Compound & Space group & System & Method & Remark & net magnetic moment μ [Bohr magnetons per atom] & experimental value \\
\hline
CoCrCl$_6$ & R-3, no. 148 & - & LDA & - & 0.12 & - \\
Fe$_2$S$_3$N & Pm, no. 6 & - & BEEF-vdW & - & 0.14 & - \\
C$_4$H$_{12}$F$_2$CuN$_{20}$ & P4nc, no. 104 & - & r²SCAN-L & - & 0.03 & - \\
Ti4CoSe8 & C2/m & - & r²SCAN & - & 0.11 & - \\
LaCu$_2$O$_4$ & I4$_1$/a, no. 88 & - & HSE06 & - & 0.14 & - \\
Ba2IrZnO6 & Fm-3m & - & r²SCAN & - & 0.30 & - \\
Sc5FeTe4 & I4/m & at 0.5 GPa & BEEF-vdW & - & 0.10 & - \\
Gd$_2$MoO$_6$ & I-42m, no. 121 & under an applied pressure of 8 GPa & GGA-PBEsol & - & 1.56 & - \\
Cu$_3$Rh$_2$PtNi$_2$ & Cm, no. 8 & - & r²SCAN & - & 0.36 & - \\
FeCo$_2$Rh & I-4m2, no. 119 & with the lattice vectors of FeIr$_2$Rh & HISS & - & 2.04 & - \\
K$_2$Li$_2$MoO$_4$ & C2/m, no. 12 & - & HISS & - & 0.22 & - \\
LaMnNP & P4/nmm, no. 129 & ferromagnetic (001) planes stacked antiferromagnetically & r²SCAN & - & 0.00 & - \\
CrPd2Au6 & C2/m & - & MS-PBEl & - & 0.44 & - \\
Mn$_2$Pt$_3$Al & P4mm, no. 99 & with the lattice vectors of Mn$_2$Au$_3$Al & GGA-PBEsol & - & 1.28 & - \\
FeAu$_2$In & Pmmm, no. 47 & - & vdW-DF-C09 & - & 0.00 & - \\
Mn$_2$IrO$_4$ & Imma, no. 74 & 62% unlike-species pairs, Imma ordering & BLYP & not the ground state & 1.04 & - \\
Co2FeNi6 & C2/m & - & GGA-PBEsol & - & 1.09 & - \\
LaFeO$_3$ & Imma, no. 74 & - & PBEsol+U & - & 1.00 & LaFeO3 (orthorhombic perovskite, Pnma): saturation moment per atom 0.0088 μB (single crystal, in a saturating field, weak ferromagnetic moment of canted antiferromagnet) \\
Sm$_2$CN$_2$O$_2$ & P-3m1, no. 164 & - & r²SCAN & - & 1.43 & - \\
Ni9ZnIn2 & P4/mmm & - & r²SCAN & - & 0.27 & - \\
UAu$_2$B$_2$C & I4/mmm, no. 139 & - & LDA & - & 0.00 & - \\
V$_2$Nb$_2$O$_7$ & C2/m, no. 12 & with the lattice vectors of V$_2$Ti$_2$O$_7$ & GGA-PBEsol & - & 0.36 & - \\
Cr$_3$Ru & Pm-3n, no. 223 & with the lattice vectors of Cr$_3$Co & PBEsol+SOC & - & 0.00 & - \\
H$_4$CrO$_2$I$_2$ & Pmna, no. 53 & under an applied pressure of 2.5 GPa & r²SCAN+rVV10 & - & 0.44 & - \\
CrFe$_2$Pd & Fm-3m, no. 225 & - & vdW-DF-C09 & not the ground state; doubtful & 0.83 & - \\
Sc3Mn2IrSnGe2 & Amm2 & +4.5% uniaxial strain along [010] & GGA-PBEsol & - & 0.65 & - \\
Sc$_5$Fe$_4$Cu & P4/mmm, no. 123 & - & r²SCAN & - & 0.29 & - \\
HfTa2TiO8 & P2/m & at 7.5 GPa & TASK & - & 0.17 & - \\
NbCo$_4$Ag$_5$ & P4/mmm, no. 123 & - & r²SCAN & - & 0.74 & - \\
SrFeBi$_2$O$_6$ & R3, no. 146 & ε_[0001] = +1%, uniaxial & MS1 & - & 0.40 & - \\
FeCo$_2$PtN & P4/mmm, no. 123 & under an applied pressure of 6 GPa & GGA-PBEsol & - & 1.17 & - \\
NpCuPO & P4/nmm, no. 129 & - & rMS-RPBEl & - & 0.76 & - \\